First-principles data

- ZnMg$_3$O$_4$ in Cmmm: LAK energy relative to the Pmmm phase -0.48 meV/atom
- PbCsI$_2$Br perovskite in P4/mmm: revPBE+D3(BJ) energy relative to the Pmmm phase 4.78 meV/atom